Computed values

a-Si3N4 surface bearing 4.3 NH2 groups and 4.3 NH groups per nm², pentakis(dimethylamido)tantalum adsorbed, 1.16 nm² supercell by ωB97M-V//r²SCAN+rVV10 (remark: not checked against measurements; one patch of a glass that a learned potential made; the slab has a lower form) => energy change on adsorption of the intact molecule (negative if bound) -1.20 eV
m-HfO2, F_O-V_O complex, charge -2, spin 1/2, on the O site with 4 Hf at a mean 2.20 Å and the O site with 3 Hf at a mean 2.08 Å, about C1 symmetry, nucleus: Hf with 7 O at 2.06 to 2.23 Å, 3.95 Å from the atom with the most spin by HSE => spin-up minus spin-down electron count in the atom's Voronoi cell 0.022 electrons, site-projected net spin of s character (PAW sphere) 0.001 electrons, N_d↑ − N_d↓ in the atom's PAW sphere 0.021 electrons